1. HfTi4CN4 (space group R3m), -1.5% (0001) biaxial strain: PBEsol theoretical band gap 0.00 eV